crystal	symmetry	system	theory	remark	result	observed
CaMg2Zn9	No. 12	neutral Ca antisite on the Mg site (Ca_Mg), 36-atom cell	DFT-LDA	-	electronic density of states near the Fermi level (within about 0.4 eV) 0.295 states/eV per atom	-
Y5RhAu4	No. 123	-	GGA-PBEsol	-	average volume per atom 22 Å³ per atom	-
Ag3Cu(100) surface	No. 129	8.5 Å film	HSE06 hybrid DFT	doubtful	electronic density of states near the Fermi level (within about 0.2 eV) 0.313 states/eV per atom	-
Zr3NbC4	Cmmm	neutral Zr vacancy (site 1 of 2), 32-atom cell	r2SCAN meta-GGA	-	mean outward relaxation of the nearest neighbours around the defect 0.123 Å; largest atomic shift in the host crystal 0.124 Å	-
Ti3Pd4	I4/mmm	-	MEAM (force field)	doubtful: the cell is unstable against strain in DFT	bulk modulus 158 GPa	-
Mo2Rh3Co3	P-6m2	neutral Co-on-Mo antisite (site 2 of 2), 24-atom cell, from the pure elements	r2SCAN meta-GGA	-	E_form 0.3 eV	-
Pd3Te2(110) surface	No. 63	14.8 Å film	r2SCAN+SOC	-	electronic density of states near the Fermi level (within about 0.2 eV) 0.558 states/eV per atom	-
Ti4NbGa3(100) surface	No. 139	6.5 Å film	PET-OMAD-S (machine-learned potential)	-	surface energy γ 1.8 J/m^2	-
Rb2PdF3Br(110) surface	No. 38	5.4 Å film	HISS	doubtful: the cells may differ in a second way, such as a distortion that only some of them made, so their differences needn't come from the stated change	electron affinity (EA) 2.4 eV	-
ScAlO3	P21/m	(010) surface, 9.7 Å film	HSE12s	-	calculated band-gap energy 5.1 eV	-
Ag2CuAl(110) surface	No. 99	6.4 Å film	PET-MAD-S 1.6 (machine-learned potential)	-	surface energy γ 1.1 J/m^2	-
CuCrO4	Cmcm	-	GGA-PBEsol	-	magnetic moment 0.2 μ_B/atom	-
Si4CSn2Ge	No. 8	-	GGA-PBEsol	-	heat of formation 0.4 eV atom⁻¹	-
MgGeP2	I-42d	N substituting for P, 1 in 16	HSE06 hybrid DFT	-	calculated width of the largest electronic gap close to E_F 1.920 eV; calculated energy gap between occupied and unoccupied states 1.920 eV	undoped MgGeP2 (sphalerite, F-43m): band gap 2.0 eV
K3NiO2(100) surface	No. 136	12.0 Å film	r2SCAN+rVV10	-	vacuum work function 2.0 eV	-
ZnVO3	Pnma	(100) surface, 5.1 Å film	r2SCAN meta-GGA	-	electron affinity (EA) 4.1 eV	-